DFT results

crystal, case, functional, remark, "radius of the largest void, to the nearest nucleus (at 15% strain) [Å]", largest lateral slip between neighbouring atoms (at 15% strain) [Å]
Σ11 (332)[1-10] symmetric tilt grain boundary in bcc Mo, "uniaxial strain normal to the GB at 0 K (transverse lattice clamped), 38-site supercell, 4.5 Å minimum lateral extent, 13 Å between boundaries, 450 eV cutoff, strain measured from the clean bicrystal", r²SCAN, not fully relaxed, 2.7, 0.1